Computed values

formula & symmetry & theory & lowest optical phonon at the zone centre (negative if imaginary) [cm⁻¹] \\
\hline
AuCo$_{2}$ & I4/mmm & DFT-PBE & 99.84 \\
AsAuSi & F$\bar{4}$3m & MACE-MPA-0 (machine-learned potential) & 85.86 \\